DFT results

Crystal & Theory & Remark & Result \\
\hline
MoN(CO)2* on Mo(110) & rev-vdW-DF2 & - & shortest bond from adsorbate Mo to surface Mo 2.50 Å; minimum adsorbate–surface C–Mo distance 2.15 Å; minimum adsorbate–surface O–Mo distance 2.11 Å; minimum adsorbate–surface N–Mo distance 2.06 Å; length of the longest Mo-C bond within the adsorbed species 2.33 Å; d(Mo–O) in the adsorbate 2.08 Å \\
Mo(CH3C(CH2)(CH3)N)((CH3)3CN) adsorbed on Mo/N-terminated β-Mo2N(001) & rev-vdW-DF2 & the program warned about an electronic state & shortest bond from adsorbate Mo to surface Mo 2.65 Å; minimum adsorbate–surface C–Mo distance 2.23 Å; minimum adsorbate–surface N–Mo distance 2.05 Å; maximum C-C bond length within the adsorbate 1.56 Å; d(Mo–N) in the adsorbate 1.93 Å; d(C–N) in the adsorbate 1.46 Å \\